At the DFT-PBEsol level, antiperovskite Mg$_{3}$NBi (remark: doubtful) shows a mean high-frequency relative permittivity of 19.29 and a n$_{avg}$ (long-wavelength limit, mean over directions) of 4.392.

At the DFT-PBEsol level, FrNaHgS2 (I-4m2) (remark: doubtful) shows a mean high-frequency relative permittivity of 6.198 and a n$_{avg}$ (long-wavelength limit, mean over directions) of 2.490.

At the DFT-PBEsol level, Tl$_{2}$InH$_{3}$F$_{6}$ (C2/m, No. 12) shows a mean high-frequency relative permittivity of 2.602 and a n$_{avg}$ (long-wavelength limit, mean over directions) of 1.613.

At the DFT-r2SCAN level, Cs$_{2}$H$_{2}$SSe (Pm, No. 6) (fixed Rb$_{2}$H$_{2}$SSe cell) shows a mean high-frequency relative permittivity of 3.060 and a n$_{avg}$ (long-wavelength limit, mean over directions) of 1.749.

As measured, GaN (hexagonal, P63mc) at ambient pressure has an electronic permittivity of 5.35 (298 K). As measured, GaN (wurtzite, P63mc) at ambient pressure has a refractive index of 2.4 (at 555 nm, 300 K). At the r2SCAN+D4 level, GaN (R3m, No. 160) (at 5 GPa) shows a mean high-frequency relative permittivity of 5.371, a n$_{avg}$ (long-wavelength limit, mean over directions) of 2.317 and a birefringence Δn (n$_{e}$ − n$_{o}$) of 0.015.

According to DFT-PBEsol, CsPbBr$_{3}$ (I4/mcm, No. 140) has a mean high-frequency relative permittivity of 4.648 and a n$_{avg}$ (long-wavelength limit, mean over directions) of 2.156.

At the DFT-PBEsol level, CsRbLi$_{2}$Mg$_{2}$O$_{4}$ (Cm, No. 8) shows a mean high-frequency relative permittivity of 3.375 and a n$_{avg}$ (long-wavelength limit, mean over directions) of 1.837.

At the DFT-PBEsol level, BaCu$_{2}$TiS$_{3}$Se (P1, No. 1) (remark: doubtful) shows a mean high-frequency relative permittivity of 8.626 and a n$_{avg}$ (long-wavelength limit, mean over directions) of 2.937.

According to DFT-PBEsol, Na3LiBr4 (Pm-3m) has a mean high-frequency relative permittivity of 3.049, a n$_{avg}$ (long-wavelength limit, mean over directions) of 1.746 and a birefringence Δn (n$_{e}$ − n$_{o}$) of 0.000.

According to EV93, Sr$_{4}$As$_{2}$ClBr (P2/m, No. 10) ((100) plane strained biaxially by +2%) has a mean high-frequency relative permittivity of 5.089 and a n$_{avg}$ (long-wavelength limit, mean over directions) of 2.256.

At the r2SCAN+D3(BJ)-ATM level, Sr$_{3}$WO$_{6}$ (C2/m, No. 12) shows a mean high-frequency relative permittivity of 3.922 and a n$_{avg}$ (long-wavelength limit, mean over directions) of 1.980.

According to DFT-r2SCAN, CsAuZrF$_{6}$ (C2, No. 5) (fixed CsInZrF$_{6}$ cell) (remark: doubtful: a control may not isolate what it is meant to, or may not be quite as described) has a mean high-frequency relative permittivity of 2.123.